{"formula": "Si (silicon)", "case": "substitutional As dopant next to a substitutional Sb dopant, net magnetization 1 μB (q = +1), 0 μB (q = 0)", "xc": "HSE06 + one-dimensional multiphonon theory", "remark": "it has rearranged away from the named sites; the pair isn't bound at some charges; one vibration describes it poorly; from an extrapolated curve; near or past the s-wave limit, so it only shows fast capture; such values missed their lab check badly, and real capture can be far faster", "direct nonradiative multiphonon electron capture cross section at T = 300 K, initial charge state +1 [cm²]": 3.8e-12, "direct nonradiative multiphonon electron capture cross section at T = 150 K, initial charge state +1 [cm²]": 1e-11, "direct nonradiative multiphonon electron capture cross section at T = 450 K, initial charge state +1 [cm²]": 2.1e-12, "direct multiphonon rate coefficient for electron capture at T = 300 K into the defect with initial charge q = +1 [cm³/s]": 7.9e-05, "thermal activation energy of σ_n near 300 K, electron capture at q = +1 [eV]": -0.04}
{"formula": "AlN (aluminum nitride)", "case": "substitutional vanadium impurity at the Al site, net magnetization 0 μB (q = +2), 1 μB (q = +1)", "xc": "DD-r2SCAN + one-dimensional multiphonon theory with HSE06 coupling", "remark": "other routes probably dominate; such values missed their lab check badly, and real capture can be far faster", "hole capture cross-section σ_p at 300 K via direct multiphonon emission, defect charge q = +1 before capture [cm²]": 7.6e-24}
{"formula": "corundum (aluminium oxide)", "case": "substitutional C impurity at the Al site next to a missing O atom, net magnetization 2 μB (q = -1), 1 μB (q = -2)", "xc": "r2SCAN + one-dimensional multiphonon theory with HSE06 coupling", "remark": "the same atoms are lower as another defect; it has rearranged away from the named sites; from an extrapolated curve; other routes probably dominate; such values missed their lab check badly, and real capture can be far faster", "hole capture cross-section σ_p at 300 K via direct multiphonon emission, defect charge q = -2 before capture [cm²]": 1.2e-19}
{"formula": "ordered Hf0.5Zr0.5O2", "sg": "Pc, #7", "case": "missing Hf atom, net magnetization 1 μB (q = -3), 0 μB (q = -4)", "xc": "HSE06 + one-dimensional multiphonon theory", "remark": "one charge is never the lowest (negative U); the carrier changes its orbital on the way; the host also self-traps holes; from an extrapolated curve; near or past the s-wave limit, so it only shows fast capture; such values missed their lab check badly, and real capture can be far faster", "hole capture cross-section σ_p at 300 K via direct multiphonon emission, defect charge q = -4 before capture [cm²]": 6.9e-14, "hole capture cross-section σ_p at 150 K via direct multiphonon emission, defect charge q = -4 before capture [cm²]": 1.4e-13, "hole capture cross-section σ_p at 450 K via direct multiphonon emission, defect charge q = -4 before capture [cm²]": 4.3e-14, "nonradiative hole capture coefficient at 300 K, direct multiphonon emission, for a centre initially in charge state -4 [cm³/s]": 5.1e-07, "local Arrhenius activation energy of the cross-section for capturing a hole at charge -4, near 300 K [eV]": -0.03}
{"formula": "GaN (gallium(III) nitride)", "case": "substitutional Cd impurity at the Ga site next to a missing Ga atom, N↑ − N↓ equivalent to 0 μB at q = 0 and 1 μB at q = -1, higher-lying local minimum at q = -1", "xc": "r2SCAN + one-dimensional multiphonon theory with HSE06 coupling", "remark": "the same atoms are lower as another defect; a lower electronic state was found; other routes probably dominate; such values missed their lab check badly, and real capture can be far faster", "hole capture cross-section σ_p at 300 K via direct multiphonon emission, defect charge q = -1 before capture [cm²]": 5.5e-16}
{"formula": "zinc-blende GaAs", "sg": "F-43m", "case": "C on As's site next to a vacancy of Ga, net spin 0 μB at charge 0 and 1 μB at charge -1, in a metastable form at charge -1", "xc": "r2SCAN + one-dimensional multiphonon theory with HSE06 coupling", "remark": "the same atoms are lower as another defect; the pair isn't bound at some charges; one vibration describes it poorly; such values missed their lab check badly, and real capture can be far faster", "direct nonradiative multiphonon electron capture cross section at T = 300 K, initial charge state 0 [cm²]": 3e-16}
{"formula": "anatase (titania)", "case": "substitutional Mn impurity at the Ti site, net magnetization 3 μB (q = 0), 4 μB (q = -1)", "xc": "r2SCAN + one-dimensional multiphonon theory with HSE06 coupling", "remark": "the host also self-traps holes; other routes probably dominate; such values missed their lab check badly, and real capture can be far faster", "hole capture cross-section σ_p at 300 K via direct multiphonon emission, defect charge q = -1 before capture [cm²]": 2.9e-20}
{"formula": "beta-silicon carbide", "case": "Si self-interstitial, net magnetization 1 μB (q = +1), 0 μB (q = 0)", "xc": "DD-r2SCAN + one-dimensional multiphonon theory with HSE06 coupling", "remark": "one charge is never the lowest (negative U); from an extrapolated curve; other routes probably dominate; such values missed their lab check badly, and real capture can be far faster", "hole capture cross-section σ_p at 300 K via direct multiphonon emission, defect charge q = 0 before capture [cm²]": 1.7e-23}